{"formula": "a-InGaZnO4", "case": "Ga atom (bonded to 4 O; 3.72 Å from the defect) at an O vacancy (charge 0; the missing O was bonded to 2 In and 1 Ga; nearest metals In at 1.4 Å, Ga at 1.7 Å, In at 2.2 Å, Ga at 3.7 Å and Ga at 3.7 Å)", "xc": "LAK on r2SCAN geometries", "remark": "such values missed their lab check; a learned potential made the glass", "quadrupole interaction constant C_Q of the ⁷¹Ga nucleus [MHz]": 9.3}